DFT results

| compound | space group | system | method | germanium-73 quadrupole coupling constant (QCC) [MHz] | spin density integrated over the atom's Voronoi cell [electrons] |
|---|---|---|---|---|---|
| rutile GeO2 | P42/mnm | Si on Ge's site next to a vacancy of Ge, charge -3, spin 1/2, about C1 symmetry, nucleus: Ge with 6 O at 1.77 to 1.95 Å, 3.55 Å from the atom with the most spin | r2SCAN on HSE06 geometries | 45.6 | 0.000 |